DFT results

GaIn$_2$Lu$_2$N$_5$ (space group R$\bar{3}$m)
functional: MACE-MPA-0 (machine-learned potential)
C44: 78.14 GPa
Hill-averaged Poisson ratio: 0.280
polycrystalline longitudinal sound velocity: 5.367 km/s
S-wave velocity of the polycrystalline material: 2.967 km/s
elastic Debye temperature θ$_D$: 426.1 K